Simulation summary

rhombohedral silver indium disulfide (space group R-3m, rhombohedral) | r2SCAN+rVV10 | valence-band-edge weight projected onto sulfur p orbitals: 70 % | Ag d-orbital contribution to the top of the valence band: 25 %